Calculated properties

* Σ3 (112)[1-10] symmetric tilt grain boundary in bcc Mo: r²SCAN (remark: not checked against measurements) ideal work of separation 5.64 J/m2
* asymmetric Σ11 (995)/(3̄ 3̄ 13) [11̄0] tilt grain boundary in face-centered cubic rhodium: GGA-PBEsol (remark: not checked against measurements; a lower structure may exist; the work of separation may be too high; may not be converged; may depend on the cell's size) ideal work of separation 4.49 J/m2
* Σ99(557) symmetric tilt grain boundary with rotation axis [11̄0] in fcc aluminum: RPBE (remark: not checked against measurements) ideal work of separation 1.24 J/m2
* Σ7 (321)[-111] symmetric tilt grain boundary in CsCl-type RhAl: RPBE (remark: not checked against measurements) ideal work of separation 2.61 J/m2